The (110) facet of Y4IrAg3 in P4/mmm (4.9 Å film) was studied in vdW-DF-C09 (remark: doubtful: it includes the strain energy of another functional's geometry), where its surface energy σ equals 1.4 J m⁻².